1. (010) orthorhombic WPt₂ surface (Immm, orthorhombic), 5.9-Å-thick slab: r2SCAN+SOC computed VBM–CBM gap 0.0 eV
2. WMoSSe₃, two-dimensional crystal: MS0 (remark: doubtful) conduction band minimum below the vacuum level 4.1 eV
3. (010) rhombohedral Hg₂Zn₃Se₄Te surface (R3m, rhombohedral), 4.2-Å-thick slab: rev-vdW-DF2 (remark: doubtful: it includes the strain energy of another functional's geometry) surface energy 0.3 J m-2
4. tetragonal Hf₂Ni₉Sn (P4/mmm, tetragonal), neutral vacancy on the hafnium sublattice, 48 atoms per supercell: r2SCAN DOS near EF (about ±0.4 eV) 0.788 states/eV per atom
5. monoclinic Hg₂Zn₃Se₃STe (Pm, monoclinic): Stillinger-Weber (force field) isotropic aggregate VS 2.045 km/s, Debye temperature ΘD from the average sound velocity 232.3 K
6. monoclinic Ge₇Si₄C (Cm, monoclinic), neutral vacancy on the germanium sublattice (site 4 of 7), 36-site supercell, all Δμ = 0 relative to the elemental phases: PBEsol formation enthalpy 2.8 eV
7. wurtzite-stannite Cu₂CdSiS₄, titanium at the cadmium position, 1-in-4 replacement: DD-r2SCANH computed largest spacing between adjacent energy levels near the Fermi level 2.053 eV, computed HOMO-LUMO energy gap ΔEHL 2.053 eV, net spin magnetic moment per cell 2 Bohr magnetons, maximum local spin moment 1.581 Bohr magnetons; vs expt.: undoped Cu2CdSiS4 (wurtz-stannite, Pmn21): band gap 2.45 eV (300 K, indirect)
8. monoclinic Cs₄Li₃AgTi₂Te₈ (C2, monoclinic): HSE06 computed VBM–CBM gap 2.0 eV
9. tetragonal Na₂CdTiO₄ (I4̄, tetragonal), phosphorus at the oxygen position, 1-in-16 replacement: HSE06 (remark: doubtful) computed largest spacing between adjacent energy levels near the Fermi level 1.632 eV
10. orthorhombic YNi₃Zn₂ (Cmmm, orthorhombic), neutral yttrium interstitial, 36 atoms per supercell: HSE06 DOS near EF (about ±0.4 eV) 0.444 states/eV per atom
11. RbNbI2Cl4 (P-1): HSE06 computed VBM–CBM gap 1.9 eV
12. trigonal SrMg₃Cu₈ (P3m1, trigonal), zinc at the copper position (next to 6 Cu, 3 Mg and 3 Sr), 1-in-24 replacement: HSE06 DOS near EF (about ±0.4 eV) 0.321 states/eV per atom